First-principles data

rev-vdW-DF2 gives AgPt2Sc (space group I4/mmm, #139) (at the lattice parameters of ScPt2Zn) a N(E) within ~0.2 eV of EF of 0.317 states/eV per atom and a mean carrier speed at the Fermi energy of 6.324 10⁵ m/s.
r²SCAN predicts that HfMnPtTi (space group P4mm, #99) has a N(E) within ~0.2 eV of EF of 0.556 states/eV per atom and a mean carrier speed at the Fermi energy of 4.149 10⁵ m/s.
r²SCAN gives CuInTi (space group P63/mmc, #194) a N(E) within ~0.2 eV of EF of 0.872 states/eV per atom.
DFT-LDA predicts that AuMg2N (space group R-3m, #166) has a N(E) within ~0.2 eV of EF of 0.180 states/eV per atom and a mean carrier speed at the Fermi energy of 5.601 10⁵ m/s.
rSCAN gives Sc3IrGaAl2Ge2 (space group Amm2) a N(E) within ~0.2 eV of EF of 0.260 states/eV per atom.
GGA-PBEsol predicts that CsKGa2Pb2 (space group P4mm) (remark: doubtful) has a N(E) within ~0.2 eV of EF of 0.345 states/eV per atom.
HSE predicts that IrCo7 (space group Fm-3m) (on the lattice of IrRh7) has a N(E) within ~0.2 eV of EF of 0.281 states/eV per atom, a spin polarisation of the electronic states near the Fermi level of -32.97 % and a largest local magnetic moment (spin contribution) of 2.215 Bohr magnetons.
SCAN gives MoW2 (space group P4/mmm, #123) a N(E) within ~0.2 eV of EF of 0.455 states/eV per atom.
GGA-PBEsol predicts that Au2BaSn2 (space group I4/mmm, #139) (+1.5% [110]/[001] shear strain) has a N(E) within ~0.2 eV of EF of 0.455 states/eV per atom, a total energy per atom referenced to zero strain of 0.493 meV per atom and a tangential stress of 0.431 GPa.
r²SCAN-L gives B2 CoGa a N(E) within ~0.2 eV of EF of 0.693 states/eV per atom and a mean carrier speed at the Fermi energy of 2.558 10⁵ m/s.
OFR2 predicts that dicobalt carbide (Co2C) (space group Pnnm, #58) (+1.2% [100] uniaxial strain) has a N(E) within ~0.2 eV of EF of 0.973 states/eV per atom, a total energy per atom referenced to zero strain of 0.897 meV per atom and an applied uniaxial stress (σ > 0 for tension) of 2.586 GPa.
r²SCAN predicts that La3SbTe2 (space group Immm) has a N(E) within ~0.2 eV of EF of 0.545 states/eV per atom.
r²SCAN+rVV10 gives Al5PdY (space group P4/mmm, #123) a N(E) within ~0.2 eV of EF of 0.285 states/eV per atom.
OFR2 gives N4Nb2TaZr (space group P4mm, #99) a N(E) within ~0.2 eV of EF of 0.430 states/eV per atom.
BEEF-vdW predicts that BaCd3S4 (space group P4/mmm, #123) (2 GPa) has a N(E) within ~0.2 eV of EF of 0.196 states/eV per atom.
HSE gives C15 NbCo2 (space group Fd-3m) (+3% uniaxial strain along [111], other dimensions held) a N(E) within ~0.2 eV of EF of 0.899 states/eV per atom, a total energy per atom referenced to zero strain of 11.92 meV per atom and an applied uniaxial stress (σ > 0 for tension) of 10.04 GPa.
vdW-DF3-opt2 gives Ir2Nb2Sr (space group I4/mmm, #139) a N(E) within ~0.2 eV of EF of 0.509 states/eV per atom.
SG4 gives B1 hafnium carbide (+3% (111) biaxial strain) a N(E) within ~0.2 eV of EF of 0.151 states/eV per atom, a mean carrier speed at the Fermi energy of 5.843 10⁵ m/s, a total energy per atom referenced to zero strain of 35.48 meV per atom and an average of the two in-plane principal stresses (tension taken as positive) of 14.85 GPa.
r²SCAN+SOC predicts that C4Hf2MoSi (space group P3m1, #156) (+1.5% [1-100] uniaxial strain) has a N(E) within ~0.2 eV of EF of 0.277 states/eV per atom.
AM05 predicts that Li5Zn4 (space group P-3m1, #164) has a N(E) within ~0.2 eV of EF of 0.339 states/eV per atom.
PBEsol+SOC predicts that ordered HfSi0.5Ge0.5 (space group Amm2, #38) (at the lattice parameters of Ti2SiGe) has a N(E) within ~0.2 eV of EF of 0.197 states/eV per atom.
HSE predicts that SrCa2Al (space group P4mm) has a N(E) within ~0.2 eV of EF of 0.725 states/eV per atom and a mean carrier speed at the Fermi energy of 3.632 10⁵ m/s.
r²SCAN+SOC gives ZrTi3Sb2P2 (space group P3m1) a N(E) within ~0.2 eV of EF of 0.326 states/eV per atom.
r²SCAN predicts that GeV5 (space group Cmmm, #65) (5 GPa) has a N(E) within ~0.2 eV of EF of 0.800 states/eV per atom.
r²SCAN gives CaGaNi2Si (space group I4mm, #107) a N(E) within ~0.2 eV of EF of 0.597 states/eV per atom, a Drude plasma energy ħω_p averaged over directions of 5.322 eV, an unscreened plasma energy in the basal plane of 5.473 eV, a Drude plasma energy ħω_p along the c axis of 5.004 eV, an orientationally averaged ρλ figure of merit of 9.841 10⁻¹⁶ Ω m² and a resistivity–mean free path product in the basal plane of 8.553 10⁻¹⁶ Ω m².
revTPSS predicts that O3-LiMoO2 (2 GPa) has a N(E) within ~0.2 eV of EF of 0.245 states/eV per atom and a mean carrier speed at the Fermi energy of 6.493 10⁵ m/s.
r²SCAN predicts that La3N3Zn (space group P4/mmm, #123) has a N(E) within ~0.2 eV of EF of 0.381 states/eV per atom.
optB88-vdW gives CuGaNiRu (space group F-43m, #216) a N(E) within ~0.2 eV of EF of 1.070 states/eV per atom and a mean carrier speed at the Fermi energy of 2.688 10⁵ m/s.
r²SCAN gives Al2Ir5La (space group I4/mmm, #139) (at the lattice parameters of LaPt5Al2) a N(E) within ~0.2 eV of EF of 0.695 states/eV per atom.
HSE gives BaCu3Rh2 (space group P6/mmm, #191) a N(E) within ~0.2 eV of EF of 0.426 states/eV per atom, a Hill-averaged shear modulus GH of 33.54 GPa, a modulus of elasticity (Hill average) of 90.48 GPa, a C11 of 121.0 GPa, a C12 of 82.88 GPa and a C13 of 76.76 GPa.
HSEsol gives IrTaTi2 (space group P42/mmc, #131) a N(E) within ~0.2 eV of EF of 0.734 states/eV per atom.
HSE predicts that CoGa2 (space group P4/mmm, #123) (-1% (110) biaxial strain) has a N(E) within ~0.2 eV of EF of 0.398 states/eV per atom and a mean carrier speed at the Fermi energy of 7.008 10⁵ m/s.